DFT results

formula & case & functional & remark & result \\
\hline
an O vacancy in amorphous In-Ga-Zn oxide (In:Ga:Zn = 3:2:1) & mean over O sites bonded to 2 In + 1 Ga + 1 Zn & r2SCAN & a learned potential made the glass; not checked against measurements & relative site energy versus the average O site (q = +2) -0.12 eV \\
V_O in a-In-Ga-Zn-O (In:Ga:Zn = 2:1:3) & mean over O sites bonded to 2 In + 2 Zn & r2SCAN & a learned potential made the glass; not checked against measurements & relative site energy versus the average O site (q = +2) -0.01 eV \\
interstitial H in amorphous In-Ga-Zn oxide (In:Ga:Zn = 5:1:3) & mean over O sites bonded to 2 In + 1 Zn & r2SCAN & a learned potential made the glass; not checked against measurements & relative site energy versus the average O site (q = +1) -0.38 eV \\
V_O in a-In-Ga-Zn-O (In:Ga:Zn = 2:3:1) & mean over O sites bonded to 2 In + 1 Ga & r2SCAN & a learned potential made the glass; not checked against measurements & relative site energy versus the average O site (q = +2) -0.01 eV \\
oxygen vacancy in amorphous gallium–zinc oxide (Ga:Zn atomic ratio 5:1) & mean over O sites bonded to 2 Ga & r2SCAN & a learned potential made the glass; not checked against measurements & relative site energy versus the average O site (q = +2) -0.10 eV \\
interstitial H in amorphous In-Zn oxide (In:Zn = 1:5) & mean over O sites bonded to 1 In + 3 Zn & r2SCAN & a learned potential made the glass; not checked against measurements & relative site energy versus the average O site (q = +1) 0.04 eV \\
O-vacancy defect in low-density a-InGaZnO$_{4}$ (5.24 g cm⁻³) & mean over O sites bonded to 2 In + 2 Zn & r2SCAN & a learned potential made the glass; not checked against measurements & relative site energy versus the average O site (q = +2) -0.27 eV \\
interstitial hydrogen in amorphous indium gallium zinc oxide (In:Ga:Zn = 5:1:6) & mean over O sites bonded to 1 In + 2 Zn & r2SCAN & a learned potential made the glass; not checked against measurements & relative site energy versus the average O site (q = +1) -0.30 eV \\